Simulation summary

- Cd1 S6 Zn5 in R3, #146, neutral H interstitial, 24-atom host supercell: HSE12 calculated energy of the lowest unoccupied state relative to the highest occupied state 1.546 eV, M$_{tot}$ per cell 1 μ_B, maximum local spin moment 0.177 μ_B